DFT results

crystal; space group; case; theory; remark; result
HgTl2SnBr4; C2/m; -; r2SCAN; doubtful; hole effective mass m_h* harmonically averaged over directions 0.469 m_e
NbTiB4; P6/mmm; on the lattice of ZrTiB4; r2SCAN; -; "mean distance to the closest neighbouring atom 2.013 Å; avg. NN distance at the Nb site (12 neighbors) 2.500 Å"
Ga₃PAsSb; #8; -; r2SCAN; -; E_f -0.4 eV/atom
Ca₂Pd₄SiGeSb₂; #38; -; r2SCAN; without LO-TO splitting; highest-frequency Γ mode without LO–TO splitting 304 cm^-1
CoCuAg₈; #65; fixed CoCuPt₈ cell; PBEsol; -; magnetization M 0.1 μB per atom
ZrAlC; #129; -; PET-MAD-S 1.6 (machine-learned potential); -; volume per atom 14 Å^3/atom
HfWSi₂C₄; #156; -; r2SCAN; without LO-TO splitting; highest-frequency Γ mode without LO–TO splitting 766 cm^-1
InGaBP₃; #186; -; r2SCAN; -; calculated E_g^dir 0.172 eV
Hf₂CrN; #194; -; PBEsol; not the ground state; volume per atom 15 Å^3/atom
NbRh5; Cmmm; -2.4% biaxial strain in the (001) plane; r²SCAN+SOC; -; "electronic DOS in a window of about ±0.2 eV centered on the Fermi energy 0.746 states/eV per atom; elastic strain energy 24.18 meV atom⁻¹; average of the two in-plane principal stresses (tension taken as positive) -11.76 GPa"
MgZn₅S₃Se₃; #156; +2.4% biaxial strain parallel to (0001), zero out-of-plane strain; HSE06; -; calculated band gap 2.7 eV
Lu₂InGe; #38; -; AM05; -; "electronic DOS in a window of about ±0.2 eV centered on the Fermi energy 0.567 states/eV per atom; average v_F 4.335 10⁵ m/s"
SrCu₂GeSi; #107; -; r²SCAN+D3(BJ); doubtful: it includes the strain energy of another functional's geometry; E_f -0.4 eV/atom
Li₅H₄F; #166; -; HSE06; -; calculated band gap 4.7 eV
AuCuIn₄; #97; -; PBEsol; -; "lowest optical phonon frequency at Γ (imaginary shown as negative) 56.46 cm^-1; phonon resistivity ρ_ph perpendicular to c at T = 300 K 10.06 micro-ohm cm; c-axis electron-phonon resistivity at 300 K 9.203 micro-ohm cm; dimensionless electron–phonon coupling λ_el-ph 0.528; mean free path of electrons at 300 K 10.39 nm"
NaGeCl3; R3c; +2.25% biaxial strain in the (0001) plane; GAM; -; ε_s 6